DFT results

C (Fd-3m), F on C's site, charge 0, spin 3/2, about C3v symmetry, nucleus: C with 4 C at 1.48 to 1.56 Å, 1.48 Å from the atom with the most spin, mean of 6 alike by HSE06 hybrid DFT (remark: a state with opposed spins is lower; not HSE06's ground state) => isotropic ¹³C hyperfine coupling a -9.84 MHz, axial ¹³C hyperfine coupling b (A∥ = a + 2b) 0.49 MHz, net spin on the atom (in its Voronoi cell) -0.006 electrons, net s spin on the atom (in its PAW sphere) -0.005 electrons, net p spin on the atom (in its PAW sphere) -0.019 electrons
4H-silicon carbide (P6₃mc, no. 186), Va_Si-Mg_Si pair, 4H polytype, charge +1, spin 3/2, on the quasi-cubic site of Si and the quasi-cubic site of Si, about C1 symmetry, nucleus: C with 3 Si at 1.85 to 1.87 Å and 1 Mg at 2.20 Å, 3.06 Å from the atom with the most spin by r2SCAN on HSE06 geometries (remark: a state with opposed spins is lower; the ground state is unsure; in a test radical the isotropic part was over 25% off the all-electron value) => isotropic ¹³C hyperfine coupling a 28.8 MHz, axial ¹³C hyperfine coupling b (A∥ = a + 2b) 16.0 MHz